formula; symmetry; functional; remark; result
Sr₂Pt₆Si; C2/m; HSE06; -; density of states within about 0.2 eV of the Fermi level 0.247 states/eV per atom
Mg₂RuPdZn; Imm2; MACE-MPA-0 (machine-learned potential); doubtful: it relaxed to a cell whose proportions differ from the given one's by over 8%; bulk modulus 77 GPa
KInI₃; R-3; LDA; -; "elastic constant C33 17.32 GPa; elastic constant C44 5.23 GPa; Poisson's ratio (Hill average) 0.399; longitudinal speed of sound in a polycrystal 2.304 km/s; transverse speed of sound in a polycrystal 0.943 km/s; elastic Debye temperature 92.68 K"
Hf₄MoWPb₂; P4/mmm; HSE06; -; calculated band gap 0.00 eV